Calculated properties

Formula; Space group; System; Method; Remark; Result
C6H15BrN3NaO3; P31c; -; r2SCAN+rVV10; without LO-TO splitting; top zone-centre optical mode 3523 cm-1
cubic CuCo4GaSe8; F-43m, No. 216; absolute temperature 300 K; r²SCAN; -; "3rd-order/2nd-order force ratio in percent for thermal displacements with classical statistics 15; percentage share of four-phonon interactions in the scattering of heat-conducting phonons 4; percentage contribution of tunneling to thermal conductivity 2"